When F-site S (S_F) in cubic CaF2 (calcium difluoride) (space group Fm-3m, cubic) (on 1 of 16 sublattice sites) is calculated with DFT (LDA) (remark: doubtful: it includes the strain energy of another functional's geometry), the substitutional energy is 7.82 eV.
We ran PBE+D3(BJ) on a sheet of 1T-TiSe2 (space group P-3m1) (1 layer) and found that its cleavage energy Ecl is 0.57 J/m2.
We ran MACE-MPA-0 (machine-learned potential) on the (010) monoclinic NaLiY2Se4 surface (space group C2/m, monoclinic) (4.1 Å thick layer) and found that its surface formation energy is 0.56 J/m2.
When monoclinic LiGaSeS (space group Cm, monoclinic) is calculated with DFT-PBEsol, the average bond length from S to its 4 closest atoms is 2.366 Å and the average bond length from Se to its 4 closest atoms is 2.464 Å.
We ran DFT-PBEsol on the (11-20) hexagonal PdNi surface (space group P-6m2, hexagonal) (9.3 Å thick layer) and found that its mean nearest-neighbour (NN) spacing is 2.458 Å, its separation of the film's two opposite outermost atomic planes is 8.064 Å and its minimum distance between any two atoms is 2.355 Å.
We ran DFT-PBE on the (11-20) rhombohedral In5NAs4 surface (space group R3m, rhombohedral) (6.3 Å thick layer) and found that its electron affinity is 4.39 eV.
When triclinic Hf4S4TeSe3 (space group P1, triclinic) is calculated with PBE+D3(BJ) (remark: doubtful: it relaxed to a cell whose proportions differ from the given one's by over 8%), the mh* (harmonic average over directions) is 0.291 m_e and the ΔE_mix vs. C2/m HfSSe and C2/m HfSTe is 5.467 meV per atom.
We ran DFT-PBEsol on the (100) surface of RbAuO2 (space group Cmcm) (9.4 Å film) and found that its mean nearest-neighbour (NN) spacing is 2.183 Å, its separation of the film's two opposite outermost atomic planes is 7.129 Å and its minimum distance between any two atoms is 2.002 Å.